{"formula": "Zn4CoMnGe3Te9", "sg": "Cm", "xc": "LDA+U", "spin-spiral twist rate from the generalised Bloch theorem [° per nm]": 358}
{"formula": "MnInF3", "sg": "P213", "xc": "LDA+U", "spin-spiral twist rate from the generalised Bloch theorem [° per nm]": 172}